DFT results

aluminium oxide in C2/m, #12, absolute temperature 600 K | r²SCAN | lattice thermal conductivity along the a axis within a single 100 nm grain 4.2 W m⁻¹ K⁻¹ | lattice thermal conductivity along the b axis within a single 100 nm grain 6.5 W m⁻¹ K⁻¹ | c-axis lattice thermal conductivity of a single 100 nm grain 5.7 W m⁻¹ K⁻¹
L12 NiPt3 | r²SCAN | average linear thermal expansion coefficient at 100 K 8.9 ppm/K | average linear thermal expansion coefficient at 200 K 11.0 ppm/K | average linear thermal expansion coefficient at room temperature 11.5 ppm/K | average linear thermal expansion coefficient at 400 K 11.8 ppm/K | average linear thermal expansion coefficient at 500 K 11.9 ppm/K | average linear thermal expansion coefficient at 700 K 12.1 ppm/K
ordered Mg0.75Zn0.25O in Cmmm, #65, n-type carriers | HSE06 + SOC | thermopower at room temperature for a doping level of 1e+18 cm⁻³ -349 uV/K | thermopower at room temperature for a doping level of 1e+19 cm⁻³ -165 uV/K | thermopower at room temperature for a doping level of 1e+20 cm⁻³ -46 uV/K
Y3InO6 in Cmc21, at 600 K | r²SCAN | upper cut-off frequency enclosing 50% of the integrated spectral thermal conductivity κ(ω) 73 cm^-1 | upper cut-off frequency enclosing 90% of the integrated spectral thermal conductivity κ(ω) 263 cm^-1
scandium orthoaluminate perovskite in Pnma, #62, absolute temperature 600 K | r²SCAN | median heat-carrier MFP 15 nm | median phonon group velocity (heat-carrying modes) 4.9 km/s | median relaxation time of heat-carrying phonons 2.4 ps
CaSc2ZrO6 in R3 | r²SCAN | maximum thickness-shear electromechanical coupling coefficient k² 1.2 % | highest e_31,f under substrate clamping 0.41 C/m² | largest piezoelectric energy harvesting (PEH) figure of merit 1.1 GPa
orthorhombic-I zirconium oxide in Pbca, #61 | r²SCAN | per-axis rms displacement of Zr atoms from equilibrium at 0 K 0.031 Å | per-axis rms displacement of O atoms from equilibrium at 0 K 0.053 Å
ZnInGaTe4 in I-4, #82 | r2SCAN and r2SCAN+rVV10 | static ε_r 11.8
aluminum orthovanadate in C2/m, #12 | r²SCAN | O rms displacement from equilibrium along a, ⟨u_a²⟩^(1/2), at 298 K 0.075 Å | rms displacement of O along the b axis at 298 K 0.076 Å | √⟨u_c²⟩ of O at 298 K 0.078 Å
beta-vanadium oxyphosphate | r²SCAN | phonon cut-off frequency ν_max 1199 cm^-1 | highest zone-center longitudinal optical phonon frequency 1199 cm^-1 | ⟨ω_ph⟩ 505 cm^-1 | Debye temperature from the mean phonon frequency 969 K | largest gap in the vibrational density of states (VDOS) 242 cm^-1 | zero-point energy 93.9 meV per atom
Y3Ag3SnS8 in R-3m, #166, holes | HSE06 + SOC | thermopower at 600 K for a doping level of 1e+18 cm⁻³ 665 uV/K | thermopower at 600 K for a doping level of 1e+19 cm⁻³ 467 uV/K | thermopower at 600 K for a doping level of 1e+20 cm⁻³ 270 uV/K | thermopower at 600 K for a doping level of 1e+21 cm⁻³ 85 uV/K
junitoite (CaZn2Si2O7·H2O) | r²SCAN | per-axis rms displacement of Ca atoms from equilibrium at 0 K 0.050 Å | per-axis rms displacement of Zn atoms from equilibrium at 0 K 0.043 Å | per-axis rms displacement of H atoms from equilibrium at 0 K 0.139 Å | per-axis rms displacement of Si atoms from equilibrium at 0 K 0.042 Å | per-axis rms displacement of O atoms from equilibrium at 0 K 0.060 Å